{"formula": "SnGe3S2Se2", "sg": "#160", "xc": "PBEsol", "formation enthalpy [eV atom⁻¹]": -0.3}
{"formula": "MgCdZn2O4", "sg": "P-42m", "case": "Al substituting for Mg, 1 in 4", "xc": "LDA", "calculated largest eigenvalue gap in the neighborhood of the Fermi level [eV]": 0.741, "calculated electronic gap between occupied and empty levels [eV]": 0.000}
{"formula": "intermetallic LaCu10In", "sg": "#47", "case": "neutral copper vacancy (VCu) (site 4 of 5), 24-atom supercell", "xc": "r2SCAN", "average outward movement of the atoms coordinating the defect site [angstrom]": -0.037, "largest host-atom relaxation distance [angstrom]": 0.380}
{"formula": "platinum cobalt germanide PtCoGe", "sg": "#156", "case": "(11-20) surface plane, 8.1 Å thick layer", "xc": "HSE12s", "remark": "doubtful: it includes the strain energy of another functional's geometry", "E_surf [J/m2]": 0.4}
{"formula": "barium strontium oxide BaSr2O", "sg": "#227", "case": "neutral oxygen interstitial (O_{i}), relative to the pure elements, supercell of 32 atoms", "xc": "MS1", "remark": "doubtful: it includes the strain energy of another functional's geometry", "E_f [eV]": -5.7}
{"formula": "ruthenium boride Ru2B3", "sg": "#194", "case": "tantalum substitutional on ruthenium (TaRu), 1 of 16 replaced", "xc": "r2SCAN+rVV10", "electronic density of states near the Fermi level (within about 0.4 eV) [states/eV per atom]": 0.219}
{"formula": "hexagonal HgO", "case": "cobalt substitutional on mercury (CoHg), 1 of 12 replaced", "xc": "r2SCAN+rVV10", "remark": "doubtful", "substitution energy E_sub [eV]": -0.8}
{"formula": "barium zinc aluminum germanide BaZn2AlGe", "sg": "#107", "case": "(100) surface plane, 6.7 Å thick layer", "xc": "LDA", "remark": "doubtful: it includes the strain energy of another functional's geometry", "E_surf [J/m2]": 1.2}
{"formula": "Cs2CuAuI6", "sg": "I4/mmm", "xc": "PBEsol", "average electron effective mass [m_0]": 0.34}
{"formula": "intermetallic Rh3Ga", "sg": "#221", "case": "(311) surface plane, 11.4 Å thick layer", "xc": "r2SCAN+SOC", "remark": "doubtful: it includes the strain energy of another functional's geometry", "E_surf [J/m2]": 2.0}
{"formula": "Y4AuCu2Zn", "sg": "R-3m", "case": "Cd substituting for Au, 1 in 4", "xc": "PET-OMat-S (machine-learned potential)", "substitution energy E_sub [eV]": 1.3}
{"formula": "intermetallic Sr2Pt4GaAl3", "sg": "#21", "case": "lanthanum substitutional on strontium (LaSr), 1 of 6 replaced", "xc": "MS0", "electronic density of states near the Fermi level (within about 0.4 eV) [states/eV per atom]": 0.502}
{"formula": "HfSi2C3", "sg": "#156", "case": "aluminum substitutional on silicon (AlSi) (site 4 of 4), 25% Al substitution", "xc": "HSE12s", "remark": "doubtful", "calculated largest eigenvalue gap in the neighborhood of the Fermi level [eV]": 0.733, "total spin moment ms of the cell [μ_B]": 0.120, "largest single-site spin moment (m_max) [μ_B]": 0.064}
{"formula": "CoSb2O3Br2", "sg": "#2", "case": "2D form, number of layers: 1", "xc": "vdW-DF2", "remark": "not the ground state", "total magnetic moment per atom [μB per atom]": 0.4}
{"formula": "yttrium scandium arsenide Y4ScAs5", "sg": "#87", "case": "(100) surface plane, 9.0 Å thick layer", "xc": "r2SCAN+SOC", "calculated VBM–CBM gap [eV]": 0.2}
{"formula": "intermetallic Ti5In2Sn", "sg": "#139", "case": "neutral indium antisite on the titanium site (InTi) (next to 4 Sn and 8 Ti), relative to the pure elements, supercell of 40 atoms", "xc": "HSE06", "remark": "doubtful: it includes the strain energy of another functional's geometry", "E_f [eV]": 0.3}
{"formula": "LaCoZn", "sg": "P-62m", "xc": "SevenNet-l3i5 (machine-learned potential)", "formation enthalpy [eV atom⁻¹]": -0.2}
{"formula": "CrPt9Ga2", "sg": "P4/mmm", "case": "Cd substituting for Ga, 1 in 8", "xc": "PBEsol", "substitution energy E_sub [eV]": 0.9}
{"formula": "molybdenum manganese telluride Mo6MnTe6", "sg": "#12", "case": "neutral molybdenum interstitial (Mo_{i}), 26-atom supercell", "xc": "r2SCAN+rVV10", "remark": "not the ground state; doubtful", "electronic density of states near the Fermi level (within about 0.4 eV) [states/eV per atom]": 0.323, "spin polarization around the Fermi energy [%]": 19.24, "total spin moment ms of the cell [μ_B]": 5.883, "largest single-site spin moment (m_max) [μ_B]": 4.105}
{"formula": "Bi4As4Se8TeS3", "sg": "#6", "xc": "rev-vdW-DF2", "average distance between Te and its 6 nearest neighbours [angstrom]": 3.077, "average distance between S and its 6 nearest neighbours [angstrom]": 2.899}
{"formula": "intermetallic LaScPd2Ga2", "case": "film, in (10-10) orientation,, t ≈ 12 Å, outermost Ga atoms replaced with Al", "xc": "optPBE-vdW", "electron work function [eV]": 4.5}
{"formula": "NiSi2", "sg": "Fm-3m", "case": "Cd substituting for Si, 1 in 32", "xc": "HSE06", "remark": "doubtful", "substitution energy E_sub [eV]": 0.6}
{"formula": "GeSi2N4", "sg": "#11", "case": "gallium substitutional on silicon (GaSi) (site 2 of 2), 25% Ga substitution", "xc": "PBEsol", "remark": "doubtful", "total spin moment ms of the cell [μ_B]": 0.198, "largest single-site spin moment (m_max) [μ_B]": 0.134}
{"formula": "intermetallic MgPt3Ga3", "sg": "#148", "case": "(10-11) surface plane, 11.0 Å thick layer", "xc": "HSE06", "electron work function [eV]": 4.5}